crystal & system & theory & Bader charge of Sc (ground state) [e] \\
\hline
monoclinic HfO$_{2}$ & Sc-for-Hf substitution adjacent to an Y-for-Hf substitution, charge 0, atom: Sc with 7 O at 2.06 to 2.29 Å, part of the defect & r2SCAN & 2.09 \\